Calculated properties

- CsRu2P2 in I4/mmm, tetragonal: DFT (PBE) net magnetic moment μ 0.0 μB/atom
- Li2CuRe3O12 in P-1, triclinic, compare: mixture: LDA against the same mixture energy above the competing phase assemblage in the local-density approximation 84 meV/atom
- Na2PbP4O12 in P4/nbm, tetragonal: HSE06 hybrid DFT calculated minimum direct band gap 6.56 eV, ρ 3.78 g/cm³
- RbCu2As4 in I4/mmm, tetragonal: r²SCAN+rVV10 ρ 5.44 g/cm³, E_coh per atom 3.24 eV/atom, DOS at the Fermi level 0.18 per eV per atom
- HeCoF3 in I41/amd, tetragonal: r²SCAN+U cell volume per atom 13 Å^3/atom
- Sr3RuMoO7 in I4mm, tetragonal: r2SCAN meta-GGA (remark: the magnetic order is undecided) net magnetic moment μ 0.2 μB/atom
- ZrO2 in P42/nmc, tetragonal: r2SCAN meta-GGA ρ 6.04 g/cm³, E_hull (compound itself excluded from the hull) 27 meV/atom, E_coh per atom 7.51 eV/atom; vs measured: density 6.1 g/cm³ (tetragonal, high-temperature form); ZrO2 (phase not stated): cohesive energy 7.6 eV per atom
- MgZr2Br6 in P-3m1, trigonal: r²SCAN+rVV10 ΔEf -1.6 eV/atom
- RbNaBe2F6 in P21, monoclinic: PBEsol, at 300 K with vibrations mean atomic volume at T = 300 K from the PBEsol functional with lattice vibrations 15.64 Å^3/atom
- YScCu2Ge2 in P-3m1, trigonal: r2SCAN meta-GGA net magnetic moment μ 0.0 μB/atom
- NaMnAs in P4/nmm: LAK calculated difference between the direct and fundamental band gaps (LAK) 0.44 eV
- ScIrGa2 in Cmcm, orthorhombic: r2SCAN meta-GGA cell volume per atom 17 Å^3/atom